First-principles data

Crystal & Symmetry & Theory & γ_surf [J m⁻²] \\
\hline
orthorhombic InAg5Ca (111) surface & Pnma & r²SCAN & 0.85 \\
tetragonal YbB4 (221) surface & P4/mbm & r²SCAN+rVV10 & 2.26 \\